Calculated properties

monoclinic AlInCu₂O₄ (C2/m), (001) in-plane biaxial strain of +1%, no out-of-plane cell relaxation by HSE06 hybrid DFT => theoretical lowest direct bandgap 2.510 eV
monoclinic CrF₂ (P2₁/c), +1.5% [100] uniaxial strain by DFT (PBEsol) => electron band mass 2.58 m0
WMoN2 (P-3m1) by PW91 => electronic DOS in a window of about ±0.2 eV centered on the Fermi energy 0.437 states/eV per atom, average electron speed at the Fermi level 7.353 10⁵ m/s
trigonal Zn₆S₃SeTe₂ (P3m1) by PET-OMat-S (machine-learned potential) => isotropic shear modulus μ (Hill approximation) 25.30 GPa, Young's modulus (Voigt–Reuss–Hill average) 65.70 GPa, elastic constant C11 91.30 GPa, elastic constant C12 42.26 GPa, elastic constant C13 27.63 GPa, elastic constant C33 111.9 GPa